DFT results

- monoclinic HfO2 [P21/c]: DFT (LDA) (remark: doubtful: it includes the strain energy of another functional's geometry) energy relative to the Pca21 phase -16.25 meV per atom